{"compound": "Hg2Zn3S4Se", "space_group": "Cm, no. 8", "method": "r²SCAN+D4", "remark": "doubtful: it includes the strain energy of another functional's geometry", "formation enthalpy [eV per atom]": -0.68}
{"compound": "Y2Au2Pb(100) surface", "space_group": "P42/mnm, no. 136", "system": "4.0 Å slab", "method": "GGA-PBEsol", "calculated band gap [eV]": 0.00}
{"compound": "Cr2As(001) surface", "space_group": "P4/nmm, no. 129", "system": "12.4 Å slab", "method": "r²SCAN", "electronic DOS in a window of about ±0.2 eV centered on the Fermi energy [states/eV per atom]": 0.902, "spin polarisation near the Fermi level [%]": 57.83, "largest atomic spin magnetic moment [Bohr magnetons]": 3.879}
{"compound": "CsCl-type VRu", "system": "vanadium-site Nb, sublattice concentration 1/16", "method": "r²SCAN+rVV10", "electronic DOS in a window of about ±0.4 eV centered on the Fermi energy [states/eV per atom]": 1.414}
{"compound": "Hf3Mn2Ir", "space_group": "P4/mmm", "system": "(101) surface, 12.0 Å film", "method": "GGA-PBEsol", "net magnetization [μ_B/atom]": 0.34}
{"compound": "Sc6SbS4", "space_group": "P21/m, no. 11", "system": "Sb-site Bi, sublattice concentration 1/4", "method": "N12", "electronic DOS in a window of about ±0.4 eV centered on the Fermi energy [states/eV per atom]": 0.651}
{"compound": "Sr4Pd3AuZn4", "space_group": "Pm, no. 6", "method": "PET-OMat-S (machine-learned potential)", "volume per atom [Å³/atom]": 23.3}
{"compound": "Ni5GaSe8", "space_group": "I-4m2, no. 119", "system": "neutral Se vacancy (next to 4 Ni), 28-site supercell", "method": "GGA-PBEsol", "electronic DOS in a window of about ±0.4 eV centered on the Fermi energy [states/eV per atom]": 0.625}
{"compound": "Te4O9", "space_group": "R-3, no. 148", "system": "Te-site Nb (6-fold site), sublattice concentration 1/8", "method": "HSE", "remark": "doubtful: it includes the strain energy of another functional's geometry", "substitutional energy [eV]": -4.48}
{"compound": "NbWSnS6", "system": "S-site Se (next to 2 Nb and 1 W) in a sheet, sublattice concentration 1/30", "method": "DFT-LDA", "electronic DOS in a window of about ±0.4 eV centered on the Fermi energy [states/eV per atom]": 0.368}
{"compound": "Hg4S2SeTe", "space_group": "Pmm2, no. 25", "system": "Se-site As, sublattice concentration 1/4", "method": "r²SCAN", "unit cell dimension a [Å]": 4.349, "lattice parameter b [Å]": 8.691, "c lattice constant [Å]": 6.138, "average distance from the dopant site to its 4 nearest neighbors [Å]": 2.550, "change in average atomic volume [%]": -0.387}
{"compound": "CuCo2Ge2", "space_group": "P2/c, no. 13", "method": "HSE", "electronic DOS in a window of about ±0.4 eV centered on the Fermi energy [states/eV per atom]": 0.209, "spin polarisation near the Fermi level [%]": 20.11, "largest atomic spin magnetic moment [Bohr magnetons]": 1.681}
{"compound": "SrPd2P4(100) surface", "space_group": "I4/mmm, no. 139", "system": "13.8 Å slab", "method": "PET-OMAD-S (machine-learned potential)", "surface formation energy [J/m^2]": 0.66}
{"compound": "Hf5Ru4Zn", "space_group": "P4/mmm, no. 123", "system": "neutral Zn vacancy, 40-site supercell", "method": "GGA-PBEsol", "electronic DOS in a window of about ±0.4 eV centered on the Fermi energy [states/eV per atom]": 0.359}
{"compound": "BaCuO2", "space_group": "P3121, no. 152", "system": "neutral O vacancy, 36-atom supercell, referenced to the pure elements", "method": "HSE", "remark": "doubtful: it includes the strain energy of another functional's geometry", "formation energy E_f [eV]": 0.90}
{"compound": "TiMo2NbTe3Se5", "space_group": "Pm", "method": "r²SCAN+rVV10", "volume per atom [Å³/atom]": 23.4}
{"compound": "ScSbSe3", "space_group": "P21/m", "method": "RS-DDH+SOC", "calculated band gap [eV]": 1.10}
{"compound": "Sc6Te2Se", "space_group": "C2/m, no. 12", "system": "neutral Se self-interstitial, 27-site supercell", "method": "r²SCAN-L", "electronic DOS in a window of about ±0.4 eV centered on the Fermi energy [states/eV per atom]": 0.789}
{"compound": "ZrTaSi", "space_group": "I4/mmm, no. 139", "method": "r²SCAN", "formation enthalpy [eV per atom]": -0.77}
{"compound": "Sn4S4TeSe3", "space_group": "Pm, no. 6", "method": "r²SCAN+D3(BJ)", "reflectance at 589 nm [%]": 30.91, "n(589 nm)": 3.421, "extinction coefficient k at 589 nm": 0.509, "n(193 nm)": 1.912, "extinction coefficient k at 193 nm": 2.538}
{"compound": "L12 TiPd3", "system": "Ti-site vanadium, sublattice concentration 1/8", "method": "r²SCAN+D3(BJ)", "remark": "doubtful", "electronic DOS in a window of about ±0.4 eV centered on the Fermi energy [states/eV per atom]": 0.315, "total spin magnetic moment of the cell [Bohr magnetons]": 2.024}
{"compound": "Y2ZnAl(110) surface", "space_group": "Fm-3m, no. 225", "system": "12.6 Å slab", "method": "HSE", "remark": "doubtful: it includes the strain energy of another functional's geometry", "surface formation energy [J/m^2]": 1.25}
{"compound": "oP10-CrB4(001) surface", "system": "4.2 Å slab", "method": "r²SCAN", "net magnetization [μ_B/atom]": 0.30}
{"compound": "ZrSHCl", "space_group": "R3m, no. 160", "system": "neutral Cl vacancy, 28-site supercell", "method": "mBJ", "total spin magnetic moment of the cell [Bohr magnetons]": 1, "largest atomic spin magnetic moment [Bohr magnetons]": 0.149}
{"compound": "MgPd5Ag4(110) surface", "space_group": "P4/mmm, no. 123", "system": "8.9 Å slab", "method": "HISS", "electronic DOS in a window of about ±0.2 eV centered on the Fermi energy [states/eV per atom]": 0.188}
{"compound": "La5IrGa2", "space_group": "Pbam", "system": "(100) surface, 7.9 Å film", "method": "GGA-PBEsol", "work function φ [eV]": 2.62}
{"compound": "CuZnBi(110) surface", "space_group": "F-43m, no. 216", "system": "10.9 Å slab", "method": "HSE", "remark": "doubtful: it includes the strain energy of another functional's geometry", "surface formation energy [J/m^2]": 0.54}
{"compound": "NbNi4Ag", "space_group": "F-43m", "method": "PBEsol+DMFT", "largest screened d-shell local moment in the paramagnetic phase [Bohr magnetons]": 0.089, "largest instantaneous d-shell magnetic moment [Bohr magnetons]": 1.771, "mass enhancement factor": 1.490}
{"compound": "Ba2Al7Ge", "space_group": "P-4m2, no. 115", "system": "neutral C in an interstitial position, 40-site supercell", "method": "GGA-PBEsol", "electronic DOS in a window of about ±0.4 eV centered on the Fermi energy [states/eV per atom]": 0.300}
{"compound": "Hf2ZrIn3(010) surface", "space_group": "Cmmm, no. 65", "system": "19.7 Å slab", "method": "SOGGA", "work function φ [eV]": 3.89}
{"compound": "La3Pt2Si4", "space_group": "C2/m", "system": "neutral La-on-Pt antisite, 27-atom cell, from the pure elements", "method": "HSE", "remark": "doubtful: it includes the strain energy of another functional's geometry", "formation energy E_f [eV]": 4.11}
{"compound": "TlGeF2Br", "space_group": "P21/m, no. 11", "system": "2D sheet, 3L", "method": "DFT-LDA", "remark": "doubtful: differences from other cells or methods may come from unequal k-meshes, smearings or other settings", "cleavage energy Ecl [J/m^2]": 0.32}